First-principles data

r²SCAN+rVV10 predicts that NMe3 adsorbed on bare W(110) (molecular adsorption, coverage 0.88 nm⁻²) has a shortest bond from adsorbate N to surface W of 2.40 Å and a largest change in C-N bond length on adsorption of 0.033 Å.
r²SCAN-D4//PBE0-D3(BJ) predicts that the gas-phase reaction SnCl3(StBu) → SnCl3 + StBu (remark: not checked against measurements) has a bond dissociation enthalpy at 298 K of 260.0 kJ/mol.
HSE06 hybrid DFT predicts that H_i near the a-SiO2/a-InGaZnO4 interface (0.3 Å inside a-SiO2 from interface 2, coordinated by 1 O (q = +1) or by 1 In and 1 Zn (q = -1)) (remark: one site in one model; shallow levels aren't counted; its depth differs with its charge) has a stable charge across the gap of amorphous InGaZnO4 of 1 e.
ωB97M-V//ωB97X-D3(BJ) gives gaseous NiOCl (name: chlorooxonickel) (remark: not checked against measurements) a vertical electron affinity of 3.34 eV, an adiabatic electron affinity of 3.33 eV and an anion vertical detachment energy of 3.40 eV.
RPBE-D3//r²SCAN+rVV10 predicts that AlMe3 adsorbed on Si(100)-(2×1), with one OH and one H on each dimer, and every OH on the same side of the row (coverage 0.85 per nm², intact) (remark: not checked against measurements; at best metastable, as a reacted form is lower in r2SCAN+rVV10) has an adsorption energy (against half a free Al2Me6 molecule) of -0.62 eV.
TASK on r²SCAN+rVV10 geometries gives a shorted capacitor of monoclinic (P21/c) HfO2 (001) between Mo(110) electrodes (8 cation planes thick, clamped to the polar phase's lattice, twofold axis a along the polar phase's long axis, bcc Mo strained to fit the film, abrupt single-domain model) (remark: the same calculation in HSE06 missed its lab check) an electron barrier (mean of both interfaces) of 1.75 eV and a hole barrier (mean of both interfaces) of 3.73 eV.
r²SCAN+rVV10 gives the band of the bend of SiH bonded to three O (mixed with the motion of the slab's own bonds; 16 modes per cell) on α-cristobalite SiO2(101) with 4.9 Si-H per nm² (A_cell = 1.6 nm²) (remark: such values missed their lab check in r2SCAN+rVV10) a harmonic wavenumber of the band's lowest mode of 847 cm-1, a harmonic wavenumber of the band's highest mode of 895 cm-1, a harmonic wavenumber (as seen by a field normal to the surface) of 884 cm-1 and a harmonic wavenumber (as seen by a field parallel to the surface) of 857 cm-1.
r²SCAN+rVV10 on rescaled rev-vdW-DF2 geometries gives Mg_Al in Al3Ta(110) (Al-terminated, top-plane site) (remark: the same calculation in rev-vdW-DF2 missed its lab check on pure metals) a substitution energy (Mg taken from solid Mg, Al returned to solid Al) of 0.34 eV and a segregation energy (from the like site 5.3 Å deep, negative if this site is favored) of -0.74 eV.
harmonic transition-state theory on rev-vdW-DF2 gives the decomposition of surface-bound Nb(CO)2 to surface-bound Nb(CO) and CO on silicon-terminated NbSi2(10-12) (remark: this method missed its lab check on barriers; the surface itself rearranges; the barrier may be too low, as DFT didn't follow the whole path) a log10 of the backward rate constant in s⁻¹ (300 °C, per site at unit coverages) of 7.0.
PBEsol ΔSCF on r²SCAN+rVV10 geometries gives a Cl atom (in Cl3Hf; bonded to Hf) of reacted HfCl4 (split into Cl3Hf (on F, O and Zn) and Cl (on Zn)) on fluorinated wurtzite ZnO(10-10), with 11.9 F per nm² (adsorbate coverage of 0.75 per nm²) (remark: not checked against measurements; the surface is metastable, as it has a lower form; other products may be lower) a core-level Cl 2p3/2 binding-energy shift (relative to Cl bonded to Hf in gaseous HfCl4) of -1.12 eV.
r²SCAN with a full core hole gives an O atom (neighbours Zn at 1.95 Å (which has 4 O), Zn at 2.04 Å (4 O), In at 2.05 Å (5 O), In at 2.14 Å (6 O)) in amorphous multicomponent oxide with In, Ga and Zn cations in a mole ratio of 1:1:2 (quenched sample no. 1, free of defects, convolved with a 1 eV broadening function, energies calibrated on the observed peak of ZnO) (remark: not checked against measurements; a learned potential made the glass) a peak cross-section of the O K-edge absorption (1st of 4 peaks) of 0.96 Mb, a peak cross-section of the O K-edge absorption (2nd of 4 peaks) of 0.58 Mb, a peak cross-section of the O K-edge absorption (3rd of 4 peaks) of 0.85 Mb and a peak cross-section of the O K-edge absorption (4th of 4 peaks) of 0.39 Mb.
RPBE ΔSCF on r²SCAN+rVV10 geometries predicts that a surface Rh atom (bonded to 9 Rh, and to Zn of the adsorbate; level with the adsorbate-free surface's top heavy atom; one of 3 alike) beside reacted ZnEt2 (split into C2H5Zn (on Rh) and C2H5 (on Rh)) on clean Rh(111) (adsorbate coverage of 1.01 per nm²) (remark: its lab check passed, but had no case like this; other products may be lower) has a core-level Rh 3d5/2 binding energy (from the Fermi level, calibrated to one measured line) of 306.80 eV and a core-level Rh 3d5/2 binding-energy shift (relative to the substrate's own line) of -0.42 eV.
PBE0-D3(BJ)//ωB97X-D3(BJ) gives the gas-phase dissociative electron attachment e⁻ + ZnMe(CH2Ph) → Zn(CH2Ph) + CH3⁻ (remark: not checked against measurements) a thermochemical threshold energy at 0 K of 3.01 eV.
r2SCAN meta-GGA predicts that a Zn atom (bonded to 4 O at 1.93 to 2.09 Å) in amorphous multicomponent oxide with In, Ga and Zn cations in a mole ratio of 1:3:2 (undefected host, quenched structure no. 1) (remark: such values missed their lab check; a learned potential made the glass; the sign means little, as η is near 1) has a quadrupole coupling C_Q of ⁶⁷Zn of 19.2 MHz and a field-gradient asymmetry η of 0.91.
RPBE-D3(0) on r²SCAN+rVV10 geometries predicts that a lone N atom on a single substrate-free layer of pristine 2D h-BN (remark: barely checked against measurements) has a binding energy (at its deepest site, against the free atom, positive if bound) of 0.42 eV and an energy relative to ½ N2 (at its deepest site) of 4.61 eV.
r²SCAN+rVV10 gives MoCl5 adsorbed on β-Si3N4(0001) with 6.0 NH2 and 6.0 NH per nm² (coverage 0.67 per nm², intact) (remark: the gap nearly closes, so it's sensitive to the cell and method) a deformation energy of the surface of 0.41 eV, a deformation energy of the adsorbate of 0.63 eV, an interaction energy of the deformed adsorbate and surface of -2.54 eV, a nonlocal dispersion term of the adsorption energy of -0.48 eV, a zero-point energy change on adsorption of 0.02 eV and a highest harmonic wavenumber of the adsorbate of 383 cm-1.
LAK + Landauer transport gives Mg at the Σ5 (210)[001] symmetric tilt grain boundary in fcc Ir (substituting for Ir, 3.03 solute atoms per nm²) (remark: the same calculation in r2SCAN missed its lab check on pure metals' clean boundaries; may not be converged) a specific resistance added to the clean boundary's of 0.208 fΩ m², a specific resistance of 0.693 fΩ m², a mean electron reflection probability of 58.3 % and a Landauer conductance per area of 0.8418 ×10¹⁵ S/m².
DFT (PBEsol) predicts that the Σ9 (221)[1-10] symmetric tilt grain boundary in CsCl-type NiAl (tension along z (GB normal) at 0 K, εxx = εyy = 0, 56-site bicrystal, min. width 4.0 Å, inter-GB distance 14 Å, ENCUT = 450 eV, εzz referred to the pure bicrystal length, σzz > 0 for tension) (remark: a lower structure of the boundary may exist) has a normal stress (at 18% strain) of 21.4 GPa, a normal stress (at 21% strain) of 22.1 GPa and a normal stress (at 22.5% strain) of 22.3 GPa.
r²SCAN+rVV10 gives a shorted capacitor of polar (Pca21) Hf0.5Zr0.5O2 (001) between Mo(110) electrodes (8 cation planes thick, ordered alloy, bcc Mo strained to fit the film, single domain, polarization counted from cubic fluorite, with Si in place of all the outermost cations at its top interface, polarized toward the top interface, at the interface that the polarization points away from) (remark: not checked against measurements; an interface reacted) an areal density of contacts from the film's O to the electrode's Mo of 18.9 per nm², a shortest length of contacts from the film's O to the electrode's Mo of 2.08 Å, a mean length of contacts from the film's O to the electrode's Mo of 2.19 Å, an areal density of contacts from the film's Hf to the electrode's Mo of 12.6 per nm², a shortest length of contacts from the film's Hf to the electrode's Mo of 2.92 Å and a mean length of contacts from the film's Hf to the electrode's Mo of 3.40 Å.
r²SCAN + Boltzmann transport with a constant mean free path predicts that Li9Al4 in C2/m, No. 12 (r²SCAN geometry, b < c < a setting) (remark: this method missed its lab check; a component's sign depends on the scattering that is assumed; the bands' parts of the mean Hall coefficient nearly cancel, so unequal scattering could change even its sign) has an ordinary weak-field Hall coefficient at 295 K (negative if electron-like) (averaged over directions) of -0.460 ×10⁻¹⁰ m³/C.
transition-state theory on rev-vdW-DF2//r²SCAN+rVV10 predicts that the reaction O-H* + Si(nPr)(OMe)3 → O-Si(nPr)(OMe)2* + MeOH (Si(nPr)(OMe)3 = trimethoxy(propyl)silane) on Cu native-oxide surrogate, Cu2O(100) with 5.6 bridging OH per square nanometer (1.43 nm² supercell, gas pressure 10 Pa) (remark: this method missed its lab check on sticking probabilities) has a log10 of the net rate per site in s⁻¹, ignoring competing reactions (150 °C) of -7.2, a log10 of the net rate per site in s⁻¹, ignoring competing reactions (250 °C) of -6.7, a log10 of the net rate per site in s⁻¹, ignoring competing reactions (350 °C) of -6.4 and a log10 of the net rate per site in s⁻¹, ignoring competing reactions (450 °C) of -6.1.
HSE06 (relaxed in HSE06) + transition-state theory with r²SCAN prefactors gives oxygen vacancy in 1:2:1 amorphous In-Ga-Zn oxide (In:Ga:Zn cation ratio) (structure 1, 171 atoms per cell) (remark: a learned potential made the glass; not checked against measurements) an activation energy of the defect's diffusivity (charge +2, 100 to 400 °C) of 1.59 eV and a log10 of the diffusivity's Arrhenius prefactor in cm²/s (charge +2, 100 to 400 °C) of -0.3.
DFT (PBEsol) predicts that oxygen-doped wurtzite AlN (6.25% of the anion sites) with 2.08% compensating cation vacancies ((0001) film, ε_biaxial = -3%, Al47N45O3 per cell) (remark: not checked against measurements) has a lattice constant a of 3.021 Å and a lattice constant c of 5.058 Å.
ωB97M-V/C-PCM//B3LYP-D4 predicts that HF attack in water that cleaves the Si–N bond at the SiF-NH corner of a Si4(NH)6 cage (a model of silicon nitride with the other corners H-capped) (1 M etchant, 3 more waters treated explicitly, associative channel) (remark: this method missed its lab check) has a Gibbs energy of the reactant complex relative to the separated reactants (25 °C) of 22.0 kJ/mol, a Gibbs energy of the first transition state relative to the separated reactants (Si-F forms, 25 °C) of 41.0 kJ/mol, a Gibbs energy of the first intermediate relative to the separated reactants (adduct, 25 °C) of -32.2 kJ/mol, a Gibbs energy of the second intermediate relative to the separated reactants (adduct, 25 °C) of -31.7 kJ/mol and a Gibbs energy of the product complex relative to the separated reactants (25 °C) of -112.9 kJ/mol.